(110)-oriented Si with H surface termination, band of the Si-H stretch of SiH bonded to Ge and two Si (one mode per cell) at the reacting site after the step H* + H* → H2(g) (at two bonded surface atoms (Si-H and Ge-H)), 1.3 nm² cell | rev-vdW-DF2 (remark: the product may have lower forms) | harmonic wavenumber: 2050 cm^-1
bare Ru(0001), tetrakis(dimethylamido)hafnium adsorbed on a full inhibitor layer of 1,2,4-triazole (bound by triazole → C2H3N3*; 3.8 per nm²), 1.57 nm² cell | r2SCAN+rVV10 | shortest Hf–H distance between the molecule and an inhibitor (Hf in the molecule, H in the inhibitor): 3.05 angstrom | Hf height of the precursor above the pristine layer's top heavy atom: 3.9 angstrom | net molecular charge in the adsorbed state (Bader partitioning): 0.02 e
cubic Cu (Fm-3m), manganese impurity atom on the (111) facet, unreconstructed, with the A step (close-packed, with a square microfacet), on the vicinal (557) surface with terraces 12.4 Å wide, one Mn per 7.6 Å of step, with Mn in place of a step-edge Cu atom | RPBE on rescaled PBEsol geometries | magnetic moment on the Mn atom: 4.1 μ_B
asymmetric 21.8° grain boundary (1 -5 3)/(1 -17 5) (Σ21) in CsCl-type RhAl | r2SCAN meta-GGA | radius of the largest empty sphere, measured to the nearest nucleus: 2.15 angstrom